Computed values

Crystal & Case & Method & Remark & Segregation energy from the film's middle (negative if favorable) [eV per Be] \\
\hline
vacuum-separated Hf₀.₅Zr₀.₅O₂ (001) slab containing 6 cation layers and constructed from the monoclinic structure (space group P21/c) & Hf and Zr planes in alternation, 2×1 cell, bare slab, 1 Be substituted for Hf and 1 O vacancy per 53 Å² cell, dopants in the surface cation layer of the pre-doping lower-vacuum-level face & one-shot HSE06 on r2SCAN+rVV10 orbitals and geometries & the same calculation in r2SCAN+rVV10 missed its lab check & -1.787 \\